With HSE, we obtain for thallous dihydrogen phosphate (TlH₂PO₄) in #14 a theoretical least direct gap of 5.56 eV, a theoretical band gap with spin-orbit coupling of 5.28 eV and a theoretical least direct gap with spin-orbit coupling of 5.32 eV.